Calculated properties

[HSE06+D3(BJ)] Sc2HfN2 [#166]: wavenumber of the lowest-lying optical phonon at the Brillouin zone centre (negative if imaginary) = 164.5 cm-1
[r2SCAN+D3(BJ)] H3OBr [#160]: wavenumber of the lowest-lying optical phonon at the Brillouin zone centre (negative if imaginary) = 157.6 cm-1
[PET-MAD-S 1.6 (machine-learned potential)] Sr2Ca2Bi2S [#139], -4.5% uniaxial strain along [001]: wavenumber of the lowest-lying optical phonon at the Brillouin zone centre (negative if imaginary) = 39.75 cm-1
[PBEsol+D3(BJ)] Rb2Li2CaZnSe4 [#21]: wavenumber of the lowest-lying optical phonon at the Brillouin zone centre (negative if imaginary) = 56.23 cm-1
[HSE06] HgPbF6 [R-3]: wavenumber of the lowest-lying optical phonon at the Brillouin zone centre (negative if imaginary) = 64.78 cm-1
[r²SCAN] Sn2GeSi5 [#156], +0.8% biaxial strain in the (0001) plane: wavenumber of the lowest-lying optical phonon at the Brillouin zone centre (negative if imaginary) = 49.85 cm-1
[r²SCAN] K4GaBr5 [#79], +1% biaxial strain in the (001) plane: wavenumber of the lowest-lying optical phonon at the Brillouin zone centre (negative if imaginary) = 36.65 cm-1, orientationally averaged electronic relative permittivity εr,∞ = 2.834, long-wavelength index of refraction (isotropic average) = 1.684, birefringence Δn (ne − no) = 0.017
[optPBE-vdW] BaSiO3 [Pm-3m], on the lattice of SrSiO3: wavenumber of the lowest-lying optical phonon at the Brillouin zone centre (negative if imaginary) = 290.1 cm-1
[LDA] In4PAsSb2 [#115]: wavenumber of the lowest-lying optical phonon at the Brillouin zone centre (negative if imaginary) = 37.23 cm-1
[MACE-MPA-0+D3(BJ) (machine-learned potential)] C5N4 [R3c], at 0.5 GPa: wavenumber of the lowest-lying optical phonon at the Brillouin zone centre (negative if imaginary) = 66.06 cm-1
[BEEF-vdW] Sc2InN3 [Immm]: wavenumber of the lowest-lying optical phonon at the Brillouin zone centre (negative if imaginary) = 128.5 cm-1
[GGA-PBEsol] Sr2CuAl [R3m]: wavenumber of the lowest-lying optical phonon at the Brillouin zone centre (negative if imaginary) = 70.28 cm-1, phonon-limited basal-plane resistivity at 300 K = 48.87 μΩ cm, ρc (phonon-limited, 300 K) = 49.36 μΩ cm, EPC constant λ = 0.439, 300 K electron mean free path = 5.253 nm
[rVV10] α-PbO [P4/nmm]: wavenumber of the lowest-lying optical phonon at the Brillouin zone centre (negative if imaginary) = 81.26 cm-1
[MACE-MPA-0 (machine-learned potential)] MgY2HfO6 [#148], on the lattice of MgLa2HfO6: wavenumber of the lowest-lying optical phonon at the Brillouin zone centre (negative if imaginary) = 116.2 cm-1
[GGA-PBEsol] RbKZn2As2 [#164]: wavenumber of the lowest-lying optical phonon at the Brillouin zone centre (negative if imaginary) = 42.42 cm-1, isotropic average of the lattice thermal conductivity tensor at 300 K = 2.954 W/m·K, 300 K lattice thermal conductivity (LTC) transverse to the c axis = 3.853 W/m·K, lattice thermal conductivity κL along c at 300 K = 1.156 W/m·K, average lattice thermal conductivity of the isotopically pure crystal at 300 K = 3.004 W/m·K
[rVV10] SnO (tin(II) oxide) [#29], at 6 GPa: wavenumber of the lowest-lying optical phonon at the Brillouin zone centre (negative if imaginary) = 59.14 cm-1